Calculated properties

## bare (111) face of Pt, one impact of a neutral 14.3 eV Xe atom, 45° off normal, 0 K slab, initial line of flight 1.61 and 1.20 Å from two outermost-layer Pt atoms
r2SCAN molecular dynamics results
remark: not checked against measurements; one trajectory, not a mean
no. of slab bonds still broken at the end: 0.00

## gaseous tin tetrabromide (SnBr4), Sn atom (bonded to 4 Br), free gas-phase molecule
PBEsol ΔSCF on r2SCAN+rVV10 geometries results
core-level Sn 3d5/2 binding-energy shift (relative to Sn bonded to 4 C in gaseous SnMe4): 3.07 eV

## gaseous SiH3(SMe), name: (methanethiolato)silane
binary-encounter-Bethe (BEB) theory on Hartree-Fock orbitals with an ωB97M-V threshold results
remark: not checked against measurements
total electron-impact ionization cross section at 70 eV: 10.8 Å²
total electron-impact ionization cross section at 100 eV: 10.2 Å²
total electron-impact ionization cross section at 200 eV: 7.69 Å²
total electron-impact ionization cross section at 500 eV: 4.33 Å²
total electron-impact ionization cross section at 1000 eV: 2.58 Å²

## elementary step CHCCHCCHCHO* + * → CHCCHCCHCO* + H* on Ru(0001)
r2SCAN+rVV10//rev-vdW-DF2 results
remark: the same calculation in rev-vdW-DF2 missed its lab check
transition-state energy relative to the adsorbed reactant: 0.07 eV
transition-state energy relative to the gas-phase reactant: -7.06 eV

## Ir(111) (clean surface), C atom (in C4MoO4; bonded to O and Mo; one of 3 alike) of reacted Mo(CO)6 (split into C4MoO4 (on Ir) and 2 × CO (on Ir)), at a coverage of 0.98/nm²
r2SCAN ΔSCF on r2SCAN+rVV10 geometries results
remark: its lab check passed, but had no case like this; other products may be lower
C 1s core-electron binding energy (CEBE) from E_F on a scale anchored to one measured line: 285.56 eV

## C (Fd-3m), V on C's site, charge +1, V relaxed off the site, no free-carrier scattering, 1e20 defects/cm³
HSE06 (partly with r2SCAN force constants) + T-matrix and Boltzmann transport results
remark: the same calculation in r2SCAN missed its lab check on dopants that give free carriers; from a small supercell, whose images affect the defect strongly
average phonon-defect scattering rate at 4 THz due to the mass difference only: 0.51 ns⁻¹
average phonon-defect scattering rate at 6 THz due to the mass difference only: 3.6 ns⁻¹
average phonon-defect scattering rate at 8 THz due to the mass difference only: 20 ns⁻¹
average phonon-defect scattering rate at 12 THz due to the mass difference only: 340 ns⁻¹
average phonon-defect scattering rate at 16 THz due to the mass difference only: 100 ns⁻¹
average phonon-defect scattering rate at 24 THz due to the mass difference only: 73 ns⁻¹

## isolated slab with 6 metal-atom layers built from bulk P21/c Hf0.5Zr0.5O2 in the (100) orientation, clean slab, biaxial strain ε = -1.5%, Hf planes alternating with Zr planes
HSE06 on r2SCAN+rVV10 geometries results
remark: not checked against measurements; the k-mesh can miss a band edge
IP (average of both sides): 8.26 eV
mean electron affinity of the two faces: 3.04 eV
calculated electronic band gap (counting any surface states): 5.21 eV

## W adatom on suspended graphene with a double vacancy in which 4 of the edge carbons are substituted by N, at its adsorption site
r2SCAN+rVV10 results
remark: this method missed its lab check
magnitude of z relative to the sheet midplane: 0.66 Å

## the gas-phase oxidative addition Rh(MeCp) + H2O → RhH(MeCp)(OH)
ωB97X-D3(BJ) results
charge on the rhodium centre in the product by Hirshfeld partitioning: 0.33 e

## gaseous W(OH)⁻, quintet, anion of: hydroxotungsten
ωB97X-D3(BJ) results
net Hirshfeld charge on the W atom: -0.67 e
total Hirshfeld charge on the hydroxido ligand: -0.33 e
spin population (Hirshfeld) of the tungsten atom: 3.90
unpaired spin population on the hydroxyl ligand from Hirshfeld analysis: 0.10

## tin on the gallium site with added hydrogen near the interface of a-HfO2 on a-InGaZnO4, within non-crystalline InGaZnO4, 6.2 Å from interface no. 1
TASK results
remark: one site in one model; shallow levels aren't counted
stable charge state q at E_F = E_V (amorphous InGaZnO4): 2 e
stable charge state at the CBM of amorphous InGaZnO4: 0.00 e

## gas-phase reaction MeCpH → MeCp + H, MeCpH: 1-methylcyclopentadiene
ωB97M(2)//PBE0-D3(BJ) results
molar enthalpy of reaction at 298 K: 338.8 kJ mol⁻¹

## Al-terminated NiAl(100) with an adlayer of PF3, surface cell area 1.0 nm²
r2SCAN+rVV10//rev-vdW-DF2 results
remark: not checked against measurements
coverage-averaged adsorption energy at 1.0/nm², per adsorbate, negative when stable: -2.56 eV
coverage-averaged adsorption energy at 2.0/nm², per adsorbate, negative when stable: -2.52 eV
coverage-averaged adsorption energy at 3.0/nm², per adsorbate, negative when stable: -2.46 eV

## amorphous InGaZnO4 with 6.9 OH groups per square nanometer, reaction O-H* + O-Mg(C5H5)* → (O)2Mg* + CpH (later ligand exchange; following O-H* + MgCp2 → O-Mg(C5H5)* + CpH; the grafted Mg is bonded to one O and one OH of the surface), 1.16 nm² surface cell
RPBE//r2SCAN+rVV10 results
remark: not checked against measurements; may be largely strain; one patch of a glass that a learned potential made
E_rxn to fully separated products: 0.38 eV
E_rxn, adsorbed final state, no desorption: 0.26 eV
ΔE_des of the gaseous product: 0.12 eV

## Hf0.5Zr0.5O2 (polar orthorhombic Pca2₁) doped with Fe on 18.8% of the cation sublattice and charge-balanced by vacancies on 4.69% of O sites, stress-free, single Hf13Zr13Fe6O61 special quasirandom structure, collective polarization reversal through the nonpolar tetragonal intermediate
HSE06 on r2SCAN+rVV10 geometries results
remark: an electronic state is unsure; the tetragonal structure is no minimum here, so the path may pass by others
calculated electronic band gap (at the transition state): 3.51 eV

## quartz (silica) (P3221), zinc substituting for silicon, charge -1, spin 1/2, about C2 symmetry, nucleus: Zn with 4 O at 1.84 to 1.86 Å, part of the defect, 1.84 Å from the atom with the most spin
DFT-HSE06 results
remark: the isotropic part lacks core polarization
⁶⁷Zn Fermi contact parameter a: -64.4 MHz
⁶⁷Zn anisotropic hyperfine constant b (A∥ = a + 2b): -17.7 MHz

## zinc blende indium phosphide (F-43m), phosphorus vacancy, charge +2, spin 1/2, about C3v symmetry, nucleus: In with 4 P at 2.55 to 2.59 Å, 3.98 Å from the atom with the most spin, mean of 6 alike
DD-PBE0 on HSE06 geometries results
remark: this charge is never the stable one
site spin magnetisation (Voronoi-cell integration): 0.005 electrons

## the aqueous cleavage of the Al-N bond of [Al(OH)3-NH2]⁻ (a cluster model of AlN in an alkali) by OH⁻, 3 further explicit waters, etchant at 1 mol/L, hydrolysis
ωB97M-V/SMD//B3LYP-D4 results
remark: this method missed its lab check; continuum solvation is poor at so high a charge; the metal has fewer neighbors than in many solids, so may react far more easily than its film; the metal may hold too few waters; ωB97M-V's barriers on metals are below measured ones
ΔG‡ at 25 °C (maximum rise in G from the reactants or any prior minimum): 6.4 kJ mol⁻¹
decadic logarithm of the Eyring–Polanyi rate per bond in s⁻¹ at 25 °C with etchant at 1 mol dm⁻³: 11.7

## clean Si(100)-p(2×2) with buckled dimers, surface Si atom (bonded to 3 Si, and to N of the adsorbate; 0.3 Å below the adsorbate-free surface's top heavy atom) beside intact adsorbed SiH3(NMe2), at a coverage of 0.85/nm²
r2SCAN ΔSCF on r2SCAN+rVV10 geometries results
remark: its lab check passed, but had no case like this; at best metastable, as a reacted form is lower
Si 2p3/2 BE (vs. E_vac of the adsorbate-free surface, one-point calibration to experiment): 104.97 eV
Si 2p3/2 binding energy shift relative to the substrate peak: 0.72 eV
Si 2p3/2 BE shift from the substrate line (initial-state part only): 0.62 eV
screening component of the substrate-referenced silicon 2p3/2 binding-energy shift: 0.10 eV

## gas-phase dissociation SiMeI3 → SiI3 + CH3
CCSD(T)//ωB97X-D3(BJ) results
remark: not checked against measurements
BDE at 0 K: 3.61 eV

## aqueous Si–N hydrolysis assisted by H3PO4 at the Si(OH)-NH corner site of a Si4(NH)6 cage cluster model of silicon nitride with the remaining corners capped by H, explicit solvation by 3 further H2O, 1 mol dm⁻³ etchant, by an associative mechanism
LC-ωPBE-D3(BJ)/SMD//B3LYP-D4 results
remark: this method missed its lab check; in ωB97M-V/SMD it lies below a neighboring minimum, so is no barrier from that side
TS6 Gibbs energy vs. free reactants (Si-N bond rupture, 25 °C): -21.0 kJ mol⁻¹

## reaction 51/13 Al3Ta(s) + Ta(N(CH3)2)5(g) → 22/13 Al4C3(s) + 5 AlN(s) + 64/13 TaC(s) + 15 H2(g)
RPBE//rev-vdW-DF2 results
remark: this method missed its lab check, putting depositions too far uphill
reaction energy (electronic): -8.37 eV
thermodynamic driving force as ΔG of reaction at 200 °C, each gas at 1 bar: -19.08 eV
thermodynamic driving force as ΔG of reaction at 300 °C, each gas at 1 bar: -20.59 eV
thermodynamic driving force as ΔG of reaction at 400 °C, each gas at 1 bar: -22.15 eV

## β-Si3N4(0001) slab carrying 6.0 OH and 6.0 NH surface groups per nm², reaction O-[C3H9Si]* + Hf(NMe2)4 → O-Hf(NMe2)3* + [C3H9Si]NMe2 (Hf(NMe2)4 = tetrakis(dimethylamido)hafnium) at a full inhibitor layer of (dimethylamino)trimethylsilane (bound by SiMe3(NMe2) + H* → SiC3H9* + C2H7N; 2.0 per nm²), less one molecule per cell,, 1.50 nm² supercell
HSE06-D3(BJ)//r2SCAN+rVV10 results
remark: not checked against measurements; an unconfirmed saddle; the slab has a lower form
transition-state level, with the zero of energy at the separated reactants: 1.26 eV
reaction barrier from the adsorbed state: 2.62 eV

## zinc blende boron phosphide (F-43m), titanium substituting for boron, charge state +1, Ti relaxed off-center
HSE06 (partly with r2SCAN force constants) + T-matrix results
remark: not checked against measurements; from a small supercell, whose images affect the defect strongly
frequency of resonant phonon scattering: 4.8 THz